Calculated properties

## α-cristobalite SiO2(101) slab with 4.9 Si-bound CH3 per nm² of surface, F atom (in CHF2; bonded to C; one of 2 alike) of reacted CF2 (turned into CHF2 (with H from the slab, on C)), coverage 0.61 per nm²
PBEsol ΔSCF on r2SCAN+rVV10 geometries results
remark: its lab check passed, but had no case like this; other products may be lower
F 1s binding energy (referenced to the vacuum level of the adsorbate-free surface, calibrated to one measured line): 691.83 eV

## gaseous Ni(CO)3(N2), name: tricarbonyl(dinitrogen)nickel
binary-encounter-Bethe (BEB) theory on G0W0 levels//ωB97X-D3(BJ) results
remark: not checked against measurements
⟨σ_ion v⟩ for Maxwellian electrons at kT_e = 2 eV: 4.4e-16 m³/s
⟨σ_ion v⟩ for Maxwellian electrons at kT_e = 3 eV: 2.8e-15 m³/s
⟨σ_ion v⟩ for Maxwellian electrons at kT_e = 5 eV: 1.6e-14 m³/s
⟨σ_ion v⟩ for Maxwellian electrons at kT_e = 10 eV: 8.8e-14 m³/s

## bare Cu(111), N atom (bonded to 2 C and As; one of 2 alike) of intact adsorbed As(NMe2)3, coverage 1.14 per nm²
r2SCAN ΔSCF on r2SCAN+rVV10 geometries results
remark: not checked against measurements
initial-state part of the N 1s shift (relative to N bonded to 2 C and As in gaseous As(NMe2)3, after adding the adsorbate-free surface's work function): 2.01 eV

## β-Ga2O3, silicon substitutional on oxygen, threefold (two tetrahedral Ga neighbors) O site, neutral, Si relaxed off the site, averaged over directions
HSE06 (partly with r2SCAN force constants) + T-matrix and Boltzmann transport results
remark: the same calculation in r2SCAN missed its lab check
lattice thermal conductivity at 300 K for a defect concentration of 1 × 10¹⁷ cm⁻³: 16.2 W m⁻¹ K⁻¹
300 K lattice thermal conductivity at a defect density of 1E18 cm-3: 16.2 W m⁻¹ K⁻¹
k_L (300 K, defect conc. 1e19 cm⁻³): 15.7 W m⁻¹ K⁻¹
k_ph (300 K, defect conc. 1e20 cm⁻³): 13.0 W m⁻¹ K⁻¹
lattice thermal conductivity at 300 K for a defect concentration of 1 × 10²¹ cm⁻³: 7.34 W m⁻¹ K⁻¹

## wurtzite Al0.75Sc0.25N with Hf on 6.25% of the cation sites and compensating vacancies on 2.08% of the cation sites, (0001) film at +1% biaxial strain, one quasi-random Al32Sc12Hf3N48 cell
r2SCAN+rVV10 results
average Bader charge of Al: 2.50 e

## amorphous 2:3:1 indium-gallium-zinc oxide, Ga atom (bonded to 4 O; 3.54 Å from the defect) at an O vacancy holding one H (charge -1; as H on metal; the missing O was bonded to 1 In and 2 Ga; nearest metals Ga at 1.7 Å, In at 1.8 Å, Ga at 2.1 Å, Ga at 3.0 Å and Ga at 3.5 Å)
LAK on r2SCAN geometries results
remark: such values missed their lab check; a learned potential made the glass; the structure isn't a minimum in HSE06; metals trap two of the electrons, and in HSE06 such forms are almost never as stable as charge +1; includes a lasting rearrangement of the glass
quadrupole interaction constant C_Q of the ⁷¹Ga nucleus: -14.0 MHz

## pristine β-Si3N4(0001), Si atom (in H6NSi3; bonded to 2 H and N, and to N of the surface; Si-N 1.72 Å, Si-surface N 1.69 Å) of reacted trisilylamine (split into H6NSi3 (on N and Si) and 3 × H (on Si)), coverage 0.67 per nm²
HSE06 ΔSCF on r2SCAN+rVV10 geometries results
remark: its lab check passed, but had no case like this; the surface is metastable, as it has a lower form; other products may be lower
Si 2p3/2 binding energy (referenced to the vacuum level of the adsorbate-free surface, calibrated to one measured line): 108.03 eV
binding energy offset of the silicon 2p3/2 photoemission peak from the substrate's own peak: 1.22 eV

## Ti on W's site in free-standing monolayer WSe2 (2H) under 2% biaxial tension
HSE06 results
remark: a charge is only barely stable
favoured charge state q for E_F in the middle of the gap: -1 e
maximum stable defect charge q_max: 0.00 e
most negative stable charge state: -2 e

## amorphous Ga-Zn-O with Ga:Zn = 1:1, O atom (bonded to 1 Ga and 2 Zn; 3.02 Å from the defect) at an O vacancy holding one H (charge +1; as H on metal; the missing O was bonded to 2 Ga and 1 Zn; nearest metals Ga at 1.8 Å, Zn at 2.0 Å, Ga at 2.8 Å, Ga at 3.5 Å and Ga at 3.6 Å)
HSE06 on r2SCAN geometries results
remark: such values missed their lab check; a learned potential made the glass; the sign means little, as η is near 1
C_Q (e²qQ/h) of ¹⁷O: 5.05 MHz

## orthorhombic (Pca2_1) Hf0.5Zr0.5O2(001) ferroelectric capacitor with Ti-terminated TiN(111) electrodes at zero bias, 8 cation planes thick, ordered alloy, rock-salt TiN strained to fit the film, abrupt single-domain model, polarization counted from cubic fluorite, with 1/2 F added for each outermost cation at its top interface, polarized toward the top interface
LDA on r2SCAN+rVV10 geometries results
remark: not checked against measurements; sensitive to spin
out-of-plane electric field E_z inside the film (negative if antiparallel to P): -0.5 MV/cm

## organosilicate glass (SiCOH) with one methyl group to each Si (modelled as Si22C22O33H66), one NO molecule, at one cell's bottleneck, centred 1.61 Å from the nearest atom of the undisturbed glass, closest contact O to H 2.47 Å
PBE0-D3(BJ) on r2SCAN+rVV10 geometries results
remark: not checked against measurements; the glass is a bond-switching model; the search can miss sites where the gas takes an electron or reacts; what the saddle joins is unconfirmed; a lower path may be missing; the top is approximate, as no saddle converged
E_TS − E_gas for permeation (TS: highest point of the easiest path through the glass, gas: free-gas reference state): 0.19 eV
activation energy for diffusion, from the most stable site to the top of the easiest path through the glass: 0.41 eV

## the fourth transition state in the aqueous cleavage of the Hf-O bond of HfF3-OHf(OH)3 (a cluster model of HfO2) by H2O2 (keeping its O-O bond), 3 further explicit waters, etchant at 1 mol/L, a path on which the metal first binds the new group; at this point: Hf-O breaks
ωB97M-V/SMD//B3LYP-D4 results
WBI(Hf–O_leaving): 0.10
q_IAO(central Hf): 1.87 e
intrinsic atomic orbital (IAO) charge of the departing oxygen: -0.82 e

## a single Nb adatom on monolayer MoTe2, unreacted with the surface
PBEsol results
remark: the same calculation in r2SCAN+rVV10 missed its lab check; rests on an intact structure that is metastable against reacting with the surface; the program warned about an electronic state
adatom adsorption energy vs. free atom, sign chosen so that positive means bound: 2.65 eV

## C on O's site with added H near the interface of amorphous SiO2 on β-Ga2O3(-201), 3.2 Å into the β-Ga2O3 from interface 1
HSE06 results
remark: one site in one model; a metastable level; the passivant doesn't stay bonded at the defect; its depth differs with its charge; this method missed its lab check
thermodynamic transition level ε(0/-1) relative to the β-Ga2O3 VBM: 1.99 eV

## bare (0001) surface of α-Al2O3, In atom (bonded to 3 Cl, and to 3 O of the surface) of intact adsorbed InCl3, coverage 0.73 per nm²
PBEsol ΔSCF on r2SCAN+rVV10 geometries results
remark: not checked against measurements
In 3d5/2 CLS relative to In coordinated to 3 Cl in an isolated InCl3 molecule: -2.13 eV

## zero-bias junction of w-Ga0.67Sc0.33N(0001) with Al-terminated RuAl(001) on both sides, 8 cation planes thick, ordered alloy with zigzag chains of the rarer cation, CsCl-type RuAl strained to fit the film, abrupt single-domain model, at the interface that the polarization points toward
r2SCAN+rVV10 results
remark: not checked against measurements
2D density of N(film)···Al(electrode) close contacts: 1.2 per nm²
minimum N(film)–Al(electrode) interatomic distance d_min: 2.18 Å
average N(film)–Al(electrode) contact distance: 2.18 Å
2D density of Ga(film)···Al(electrode) close contacts: 11.7 per nm²
minimum Ga(film)–Al(electrode) interatomic distance d_min: 2.56 Å
average Ga(film)–Al(electrode) contact distance: 2.73 Å